GGA-PBEsol run on Br3 Ca4 I5 [Cm] finished: formation energy referenced to the Pnnm phases of CaBr2 and CaI2 = 8.620 meV/atom